formula & space group & system & functional & remark & surface energy [J/m²] \\
\hline
Ta6Zn7 (10-14) & R-3m & - & r2SCAN meta-GGA & - & 2.45 \\
C2HfNb2 (011) & Immm & - & r2SCAN meta-GGA & - & 2.61 \\
MoTaW (111) & Fmm2 & - & r2SCAN meta-GGA & - & 3.39 \\
BSbSi2 (213) & I-42d & - & r2SCAN meta-GGA & - & 1.22 \\
LiBi4Cu3W8O32 & P-1 & (013) surface & r2SCAN meta-GGA & - & 0.48 \\
N2Ti3 (01-12) & R-3c & - & r2SCAN+rVV10 & - & 2.55 \\
Cs12RhIr3F28 & Immm & (11-1) surface & r2SCAN meta-GGA & - & 0.16 \\
Cs4F6Mg (10-11) & R-3c & - & r2SCAN+rVV10 & - & 0.42 \\
Zn17MnW18N36 & P-3m1 & (10-10) surface & r2SCAN meta-GGA & - & 2.46 \\
anti-K2NiF4-type Bi2Ca4O (001) & - & - & r2SCAN meta-GGA & - & 0.42 \\
Ti5Si4 & Pnma & (031) surface & DFT (PBEsol) & - & 2.21 \\
InPbTe2 (10-17) & R-3m & - & r2SCAN+rVV10 & - & 0.41 \\
Ga2Ge3Te2Zn (101) & C2 & - & r2SCAN meta-GGA & - & 0.56 \\
Pd3Te8 (3-1-21) & R-3 & - & r2SCAN+rVV10 & - & 0.55 \\
ordered Mg0.25Hg0.75Te (210) & P-43m & - & r2SCAN+rVV10 & - & 0.30 \\
B2NiTa (001) & Pnma & spin-restricted & r2SCAN+rVV10 & - & 3.30 \\
BeMgO2 (010) & Pna2_1 & - & r2SCAN meta-GGA & - & 1.30 \\
A15 SbTa3 (111) & - & - & r2SCAN meta-GGA & - & 2.16 \\
As2Pd2Pr (116) & I4/mmm & - & r2SCAN meta-GGA & - & 0.81 \\
CuInSe4Zn2 (110) & I-42m & - & r2SCAN meta-GGA & - & 0.42 \\
Al4W11 (032) & P-1 & - & r2SCAN meta-GGA & - & 2.73 \\
Ru4AlGe3 & P4/mmm & (001) surface & r2SCAN meta-GGA & - & 1.55 \\
IrTi5 (061) & Cmmm & - & r2SCAN meta-GGA & - & 2.18 \\
BiIn2Te3 (105) & Immm & - & r2SCAN meta-GGA & - & 0.23 \\
B8Ru6Ta7 (12-31) & P6/m & - & r2SCAN+rVV10 & - & 3.26 \\
Bi2TeZr3 (010) & Cmcm & - & r2SCAN meta-GGA & - & 0.62 \\
Ag2CdSiS4 & Pmn21 & (230) surface & r2SCAN+rVV10 & perhaps lowered by a distortion & 0.43 \\
murdochite-type MnNi6O8 (111) & - & - & DFT (PBEsol) & - & 1.51 \\
MnTe3V (10-1) & P2_1/m & - & r2SCAN+rVV10 & - & 0.36 \\
BaZnBi2 & I4/mmm & (103) surface & DFT (PBEsol) & - & 0.49 \\
LiZnAs & P4/nmm & (103) surface & r2SCAN meta-GGA & - & 0.47 \\
Ga3Mg2Pd (001) & Cm & - & r2SCAN meta-GGA & - & 0.77 \\